DFT results

Crystal  Space group  System  Theory  Remark  Result  experiment
InAlS2  C2/c  -  SG4  -  formation energy -0.7 eV/atom  -
ScAuGe  F-43m, cubic  +1.6% strain along [111], no Poisson relaxation  HSE06  -  computed smallest direct gap 1.076 eV  -
VPt3  Pm-3m, cubic  [111] axis strained uniaxially by -1%  MN15-L  -  density of states within about 0.2 eV of the Fermi level 1.004 states/eV per atom; spin polarisation near the Fermi level 68.12 %; largest spin moment on one atom 2.040 μB  unstrained VPt3 (phase not stated): ordered moment 1 μB (for V, 1.7 K, atomically ordered)
SrCa4O5  C2/m  +1.6% biaxial strain in the (001) plane  r2SCAN  without LO-TO splitting  highest zone-center phonon frequency 474 cm-1  -